Si(100)-(2×1) surface with every surface dimer terminated by one Cl per atom, etch step (*Si)SiCl3 + *Si-Cl → *Si-*Si + SiCl4(g), where the two that stay were already bonded before the step (SiCl4 leaving, with a neighbour's Cl; once the site has reacted with 2 HCl), 1.18 nm² cell
functional: transition-state theory on r2SCAN+rVV10
remark: this method missed its lab check on barriers; includes the strain of a crowded layer
log10 of the rate constant of crossing the barrier in s⁻¹ (25 °C): -11.9
log10 of the rate constant of crossing the barrier in s⁻¹ (250 °C): -1.0
log10 of the rate constant of crossing the barrier in s⁻¹ (600 °C): 4.8